Calculated properties

Q: What does HSE06 give for an O vacancy with added Cl near the interface of amorphous HfO2 on amorphous SiO2 (0.3 Å into the amorphous HfO2 from interface 1) (remark: one site in one model; this method missed its lab check)?
A: The +1/-1 CTL referenced to the VBM of amorphous HfO₂ is 3.87 eV.